tetragonal WTeMo₂O₁₂ (P4); DFT (r2SCAN) (remark: doubtful: the cell and its end members may not have kept one structure); energy of mixing from WMoO6 and TeMoO6 in the P4cc structure: 9.470 meV/atom